Calculated properties

Within HSE06 on r²SCAN geometries, a Ga atom (neighbours O at 1.88, 1.89, 1.90, 2.01 and 2.09 Å; nearest metal Ga at 2.80 Å; 4.26 Å from the defect) at an O vacancy (charge +1; the missing O was bonded to 2 Ga; nearest metals Ga at 1.8 Å, Ga at 1.9 Å, Ga at 2.6 Å, Ga at 3.6 Å and Ga at 3.6 Å) in Ga<sub>2</sub>O<sub>3</sub> with an amorphous structure (remark: not checked against measurements; a learned potential made the glass; the structure isn't a minimum in HSE06; this method's Ga and In couplings were 30 to 70% too small in two measured radicals; the isotropic part lacks core polarization; this form is never the stable one in HSE06) is found to have an isotropic ⁶⁹Ga hyperfine coupling of 24.8 MHz, a principal ⁶⁹Ga hyperfine value (smallest in size) of 23.5 MHz, a principal ⁶⁹Ga hyperfine value (middle in size) of 23.6 MHz and a principal ⁶⁹Ga hyperfine value (largest in size) of 27.5 MHz.
Within r²SCAN, a Ga atom (neighbours O at 1.80, 1.82, 1.84 and 1.93 Å; nearest metal In at 2.98 Å; 2.61 Å from the defect) at interstitial H (charge 0; as H on metal; nearest metals Zn at 1.8 Å, Ga at 2.1 Å, Ga at 2.4 Å, Ga at 2.6 Å and Ga at 3.3 Å) in amorphous InGaZnO4 (cooled at 3 K/ps) (remark: a learned potential made the glass; the structure isn't a minimum in HSE06; this method's Ga and In couplings were 30 to 70% too small in two measured radicals; the isotropic part lacks core polarization; this form is never the stable one in HSE06) is found to have an isotropic ⁶⁹Ga hyperfine coupling of -22.6 MHz, a principal ⁶⁹Ga hyperfine value (smallest in size) of -21.9 MHz, a principal ⁶⁹Ga hyperfine value (middle in size) of -22.6 MHz and a principal ⁶⁹Ga hyperfine value (largest in size) of -23.3 MHz.
A Ga atom (neighbours O at 1.86, 1.92, 1.92 and 1.94 Å; nearest metal Ga at 2.83 Å; 2.12 Å from the defect) at an O vacancy (charge +1; the missing O was bonded to 3 Ga and 1 Zn; nearest metals Ga at 1.7 Å, Ga at 2.1 Å, Ga at 2.1 Å, Zn at 2.7 Å and Ga at 3.5 Å) in amorphous Ga-Zn oxide (Ga:Zn = 5:1) was studied in r²SCAN (remark: not checked against measurements; a learned potential made the glass; this method's Ga and In couplings were 30 to 70% too small in two measured radicals; the isotropic part lacks core polarization; this form is never the stable one in HSE06), where its isotropic ⁶⁹Ga hyperfine coupling equals 209 MHz, its principal ⁶⁹Ga hyperfine value (smallest in size) equals 178 MHz, its principal ⁶⁹Ga hyperfine value (middle in size) equals 183 MHz and its principal ⁶⁹Ga hyperfine value (largest in size) equals 265 MHz.